DFT results

Calculations on Mg2Sn2As3P in C2 with r2SCAN and r2SCAN+rVV10 (remark: signs depend on the cell's orientation) yield an electrooptic constant r52 of 2.20 pm/V and an electrooptic constant r22 of 0.17 pm/V.

Calculations on Ca2GeP2 in Cmc21 with r²SCAN (remark: signs depend on the cell's orientation) yield an electrooptic constant r33 of -3.36 pm/V, an electrooptic constant r51 of -1.51 pm/V, an electrooptic constant r42 of -1.22 pm/V, an electrooptic constant r23 of -0.55 pm/V and an electrooptic constant r13 of -0.48 pm/V.